Calculated properties

Crystal, Space group, System, Functional, Result
gamma-Si3N4, #227, -, r2SCAN+D3(BJ)-ATM, Γ-point frequency of the computational cell's topmost phonon branch 989.5 1/cm
trigonal Pb2 S2 Sn1 Te1(11-20), #156, 6.5 Å film, PET-MAD-S 1.6 (machine-learned potential), surface energy σ 0.46 J m-2